DFT results

Formula & Symmetry & Case & Functional & Result \\
\hline
IrAl & Pm-3m & vacancy-mediated migration of manganese, substitutional on the Al site, paired with V_Al & r2SCAN meta-GGA & Bader charge of Mn in the lowest-energy configuration 0.96 e; Mn magnetic moment in the lowest-energy configuration 3.82 μ_B; defect relaxation volume in the ground state -5.9 Å^3; nearest manganese-iridium separation in the lowest-energy state 2.61 Å; nearest manganese-aluminum separation in the lowest-energy state 2.95 Å \\
Ru2Al3 & I4/mmm & Mn_{Al} defect, most stable of the symmetry-inequivalent sites & r2SCAN meta-GGA & Bader charge on Mn 0.71 e; local magnetic moment on Mn 3.32 μ_B; relaxation volume ΔV_rel 0.2 Å^3; closest Mn-Ru contact 2.64 Å; closest Mn-Al contact 2.77 Å \\
V2N & P-31m & Mn_{V} defect & r2SCAN meta-GGA & Bader charge on Mn 0.52 e; local magnetic moment on Mn 2.86 μ_B; relaxation volume ΔV_rel 0.4 Å^3; closest Mn-N contact 1.96 Å \\